When hexagonal Nb3 Te4 (P6₃/m, no. 176) is calculated with DFT (LDA), the modulus of rigidity (G) is 45 GPa and the Young's modulus is 112 GPa.
We ran DFT-r2SCAN on orthorhombic Co47 Ga16 Sb1 (Fmm2, no. 42) and found that its modulus of rigidity (G) is 85 GPa and its Young's modulus is 220 GPa.
We ran DFT-PBEsol on Zr2SiAs3 (P-4m2) and found that its modulus of rigidity (G) is 67 GPa and its Young's modulus is 170 GPa.
We ran DFT-PBEsol on Ti2ZnB2 (Cmmm) and found that its modulus of rigidity (G) is 152 GPa and its Young's modulus is 357 GPa.